Computed values

Compound  Case  Method  Remark  Share of the named motion in the band [%]
alpha-cristobalite SiO2 (101) surface carrying 4.9 × 10¹⁴ single silanols/cm²  band of the bend of OH bonded to Hf (one mode per cell) at the reacting site after the step Hf-O-H* + Ti(OMe)4 → Hf-O-Ti(OMe)3* + MeOH (earlier: HfCl4 binds at O-H and loses Cl as HCl, then H2O replaces the grafted group's Cl with OH, releasing HCl (three times)), 1.6 nm² cell  r2SCAN+rVV10  the product may have lower forms; less sure, as it couples to atoms that were held  74